Calculated properties

Task: estimate the CCSD(T) with measured sublimation enthalpies and rev-vdW-DF2's formation energy of the solid result for the reaction W(CH3)6(g) + 8/3 Si3H8(g) → WSi2(s) + 6 SiH3CH3(g) + 5/3 H2(g).
Answer: reaction enthalpy at 298 K -8.46 eV

Task: estimate the ωB97M(2) with measured sublimation enthalpies result for the gas–solid reaction CoH(PF3)4(g) + 4/3 O3(g) → Co(s) + 4 POF3(g) + 1/2 H2(g), written per CoH(PF3)4 molecule (remark: the same calculation in ωB97M-V missed its lab check).
Answer: reaction enthalpy at 298 K -10.23 eV

Q: What does ωB97M(2) with measured sublimation enthalpies give for the reaction Pt(CH3)3Cp(g) → Pt(s) + 4 C2H2(g) + 3 H2(g) (remark: the same calculation in ωB97M-V missed its lab check)?
A: The reaction enthalpy at 298 K is 7.57 eV.

Task: estimate the ωB97M-V with measured sublimation enthalpies result for the reaction MoH2Cp2(g) + 2/3 H2(g) → Mo(s) + 10/3 CH3CCH(g) (remark: this method missed its lab check).
Answer: reaction enthalpy at 298 K 3.36 eV

Task: estimate the ωB97M-V with measured sublimation enthalpies and rev-vdW-DF2's formation energy of the solid result for the reaction 2 Ni(EtCp)2(g) + SiH3Cl(g) → Ni2Si(s) + 4 cyclo[C(CHCH3)CHCHCHCH](g) + 3 H2(g) + HCl(g) (remark: this method missed its lab check).
Answer: reaction enthalpy at 298 K 2.10 eV

Q: What does ωB97M-V with measured sublimation enthalpies and rev-vdW-DF2's formation energy of the solid give for the reaction 1/2 [RuF5]2(g) + 6 Al(CH3)3(g) → RuAl(s) + 5 Al(CH3)2F(g) + 8 CH3(g) (remark: this method missed its lab check)?
A: The reaction enthalpy at 298 K is 0.72 eV.

Q: What does CCSD(T) with measured sublimation enthalpies and rev-vdW-DF2's formation energy of the solid give for the reaction 2 MoOCl4(g) + 2/3 Si3H8(g) → MoSi2(s) + MoO2Cl2(g) + 3 Cl2(g) + 8/3 H2(g)?
A: The reaction enthalpy at 298 K is 2.64 eV.

Q: What does ωB97M-V with measured sublimation enthalpies give for the reaction Cu(hfac)2(g) + Si2H6(g) → Cu(s) + 2 SiH3OC(CF3)(CHC(CF3)(O))(g) (hfac: hexafluoroacetylacetonate) (remark: this method missed its lab check)?
A: The reaction enthalpy at 298 K is -1.64 eV.